Simulation summary

Within DFT (r2SCAN), NaAgTc2O8 (space group P-3m1) is found to have an electron DOS mass m_de of 9.4 m_e, a N_C (300 K) of 7.3e+20 cm^-3, an energy separation to the next conduction band of 0.00 eV, a m_h* of 9.0 m_e, a hole DOS mass m_dh of 16 m_e and an effective density of states at the valence band edge at 300 K of 1.6e+21 cm^-3.
LiGd2FeO6 (space group R-3) was studied in hybrid DFT (HSE06), where its largest unsigned sphere-projected magnetic moment among gadolinium sites equals 6.88 μB and its largest unsigned sphere-projected magnetic moment among iron sites equals 2.67 μB.
Within DFT (r2SCAN), tetragonal HfCo₄Si₂ (space group P4₂/mnm) is found to have a theoretical E_gap of 0.00 eV.
monoclinic Sc₄PNS₂ (space group P2/m) was studied in DFT (r2SCAN), where its cell volume per atom equals 16.4 Å³ per atom.
tetragonal Hf₃Ni₄Bi₂Sb₂ (space group I4̄2m) was studied in DFT (r2SCAN), where its cell volume per atom equals 20.4 Å³ per atom.
Within r²SCAN+U, orthorhombic Ba₂CrO₄ (space group Pnma) is found to have an effective density of states at the valence band edge at 300 K of 3.9e+20 cm^-3, a VB1–VB2 splitting in the spin channel of the VBM of 0.00 eV and a splitting between the highest spin-up and highest spin-down valence states of 0.06 eV.
Ca2Fe2O5 (space group Pnma) was studied in r²SCAN+U, where its a-axis hole mass m_h,a equals 0.45 m_e and its hole effective mass along [001] equals 0.62 m_e.
Within r²SCAN+U, tetragonal K₃Ni₂Cl₇ (space group I4/mmm) is found to have an energy above the convex hull of 21 meV/atom and a mass per unit volume of 2.75 g/cm^3.
Within r²SCAN+U, La3AcCu2O8 (space group P4mm) is found to have a ⟨q_Bader⟩(La) of 2.11 e, a ⟨q_Bader⟩(Cu) of 1.03 e, a ⟨q_Bader⟩(Ac) of 2.22 e and a ⟨q_Bader⟩(O) of -1.33 e.
orthorhombic La₂Rh₂Cu (space group Immm) was studied in DFT (r2SCAN), where its CIELAB lightness L* equals 76, its a* coordinate in CIELAB color space equals 1, its b* value equals 0.00 and its chroma C* equals 1.
Within DFT (r2SCAN), orthorhombic Fe₂Pd₃Pt₂ (space group Cmmm) is found to have a zz component of the Fe electric-field-gradient tensor in its principal axis system of 1.98 ×10²¹ V/m² and a η_Q(Fe) of 0.24.
Within DFT (r2SCAN), tetragonal LaAgAuSi₂ (space group I4̄m2) is found to have a shortest Si–Si bond length of 2.35 Å, a NN Ag–Si separation of 2.60 Å, a NN Au–Si separation of 2.60 Å and a NN La–Si separation of 3.28 Å.
Co5Ni6Pt (space group Cmmm) was studied in DFT (r2SCAN), where its magnetisation μ_0M equals 1.25 T and its DOS spin polarization at E_F equals -60 %.
orthorhombic Hf₃Zr₂Rh₃ (space group Immm) was studied in DFT (r2SCAN), where its Hf 5d orbital occupancy per atom equals 2.8, its centroid of the occupied Hf 5d PDOS (E_F = 0) equals -2.90 eV, its Zr 4d orbital occupancy per atom equals 3.2, its centroid of the occupied Zr 4d PDOS (E_F = 0) equals -1.74 eV, its Rh 4d orbital occupancy per atom equals 8.3 and its centroid of the occupied Rh 4d PDOS (E_F = 0) equals -3.33 eV.
Within DFT (r2SCAN), rock-salt GeS (space group Fm-3m) is found to have a ratio of absorption cross-section to particle volume for a small sphere suspended in water at wavelengths of 400 to 700 nm of 6.1 μm²/μm³ and a ratio of absorption cross-section to particle volume for a small sphere suspended in water at wavelengths of 700 to 1350 nm of 1.6 μm²/μm³.
Within r²SCAN+rVV10, C12H10BiBr3N2 (space group P-1) is found to have a modulus of rigidity of 8.9 GPa, a modulus of elasticity of 23.1 GPa, a lateral contraction ratio ν of 0.29, a mass per unit volume of 2.89 g/cm^3, a bulk modulus of elasticity of 12.2 GPa and an A^U of 18.
monoclinic K₃ScCr₂S₆ (space group C2/m) was studied in r²SCAN shifted to the HSE06 gap, where its RI (λ = 589 nm, ⊥ ab plane) equals 2.37, its refractive index n_b at 589 nm equals 2.68 and its refractive index along the a axis at 589 nm equals 2.68.
Within DFT (r2SCAN), Ba2Mg3In5 (space group P-4m2) is found to have a real relative permittivity (n² − k²) at 633 nm of -4.4 and an imaginary part of the dielectric function at 633 nm of 21.
Within DFT (r2SCAN), cubic Hf₃ZrN (space group Pm3̄m) is found to have a zz component of the Hf electric-field-gradient tensor in its principal axis system of -28.9 ×10²¹ V/m², a η_Q(Hf) of 0.00, a size of the Hf NMR quadrupolar coupling C_Q of 2356 MHz, a highest Hf NQR frequency of 505 MHz, a zz component of the Zr electric-field-gradient tensor in its principal axis system of 0.00 ×10²¹ V/m² and a zz component of the N electric-field-gradient tensor in its principal axis system of 0.00 ×10²¹ V/m².
Within r²SCAN+rVV10, rhombohedral Cs₂EuTa₆Cl₁₈ (space group R3̄) is found to have an energy above the convex hull of 0.0 meV/atom, a cohesive energy E_c of 4.75 eV/atom, a mass per unit volume of 5.33 g/cm^3 and a DFT+SOC formation energy of -1.870 eV/atom.
orthorhombic ordered Ta₁.₅Nb₁.₅Sb (space group Pmm2) was studied in DFT (r2SCAN), where its shortest Nb–Nb bond length equals 2.63 Å, its NN Ta–Nb separation equals 2.63 Å, its shortest Ta–Ta bond length equals 2.64 Å, its NN Nb–Sb separation equals 2.94 Å and its NN Ta–Sb separation equals 2.94 Å.
tetragonal NdTeF (space group P4/nmm) was studied in DFT (r2SCAN), where its ⟨V_Bader⟩(Nd) equals 18.6 Å3, its ⟨V_Bader⟩(Te) equals 36.0 Å3 and its ⟨V_Bader⟩(F) equals 12.8 Å3.
orthorhombic ZnTlSb (space group Pnma) was studied in r²SCAN+rVV10, where its Fermi-level density of states g(E_F) in the presence of SOC equals 0.004 per eV per atom.
Within DFT (r2SCAN), Ba2YCu2InO7 (space group P4/mmm) is found to have an electron effective mass in the ab plane of 0.64 m_e.
Within r²SCAN shifted to the HSE06 gap, Mg3N2 (space group P63/mmc) is found to have a theoretical absorption threshold measured from the band-gap energy of 0.05 eV, an absorption threshold for vertical transitions at α = 10 μm⁻¹ of 3.59 eV, an α_direct at λ = 589 nm of 0.00 per μm and an ideal solar cell efficiency η (thickness L = 0.5 μm, direct absorption) of 10.7 %.
Within r²SCAN+rVV10, monoclinic K₂Pb₂USe₆ (space group C2/m) is found to have a NN U–Se separation of 2.69 Å, a NN Pb–Se separation of 3.01 Å and a NN K–Se separation of 3.27 Å.
Within r²SCAN+rVV10, C9H18N4O5 (space group P21) is found to have a theoretical min. direct gap of 4.36 eV.
SrCu3Ru4O12 (space group Im-3) was studied in DFT (r2SCAN), where its mean local plus induced spin moment per Cu atom equals 0.51 μB and its mean local plus induced spin moment per Ru atom equals 1.63 μB.
LaNi2Au (space group Pmma) was studied in DFT (r2SCAN), where its cell volume per atom equals 17.8 Å³ per atom.
tetragonal CaLaRh₂ (space group P4/mmm) was studied in DFT (r2SCAN), where its product of resistivity and electron mean free path along the least favourable axis equals 25.7 ×10⁻¹⁶ Ω m².
Within r²SCAN+U, Fe6Ti4O15 (space group P-1) is found to have a Fe 3d orbital occupancy per atom of 6.0, a barycentre of the filled part of the Fe 3d band referenced to the valence band edge E_v of -4.66 eV, a Ti 3d orbital occupancy per atom of 1.9, a barycentre of the filled part of the Ti 3d band referenced to the valence band edge E_v of -4.86 eV, an O 2p orbital occupancy per atom of 5.1 and a barycentre of the filled part of the O 2p band referenced to the valence band edge E_v of -4.31 eV.
monoclinic BaCuIrO₅ (space group C2/c) was studied in r²SCAN+U, where its ⟨V_Bader⟩(Ba) equals 22.1 Å3, its ⟨V_Bader⟩(Cu) equals 11.7 Å3, its ⟨V_Bader⟩(Ir) equals 10.7 Å3 and its ⟨V_Bader⟩(O) equals 12.8 Å3.